{"compound": "HgGaAlSe3Te", "space_group": "P1", "method": "hybrid DFT (HSE06)", "remark": "doubtful: it includes the strain energy of another functional's geometry", "enthalpy of formation [eV per atom]": -0.65}